{"compound": "Ac1 Cu3 O6 Sr2", "space_group": "C2/m", "method": "r2SCAN+rVV10", "ratio of the second-greatest to the greatest of the three principal plasma energies": 0.99}
{"compound": "ordered AuGa0.5Al1.5", "space_group": "Pn-3m", "method": "r2SCAN", "ratio of the second-greatest to the greatest of the three principal plasma energies": 1}
{"compound": "C48 Cs6 Hg1", "space_group": "P6/mmm", "method": "r2SCAN", "ratio of the second-greatest to the greatest of the three principal plasma energies": 1, "redness a* less yellowness b*": -28}
{"compound": "As1 Sr1", "space_group": "P-62m", "system": "wavelength: 633, thickness: 10", "method": "PBEsol", "remark": "only rough, in a semimetal", "ratio of the second-greatest to the greatest of the three principal plasma energies": 0.38}